r2SCAN+rVV10 and r2SCAN run on BOS (P1) (remark: signs depend on the cell's orientation) finished: piezoelectric modulus e31 = 0.17 C/m2, piezoelectric modulus e32 = 0.12 C/m2, piezoelectric modulus e33 = -0.01 C/m2, piezoelectric modulus e34 = -0.11 C/m2, piezoelectric modulus e35 = -0.01 C/m2, piezoelectric modulus e36 = -0.01 C/m2